Pt, (111) film, about 9 Å thick by WC -> density of electronic states g(E) within roughly 0.2 eV on either side of the Fermi level 1.868 states/eV per atom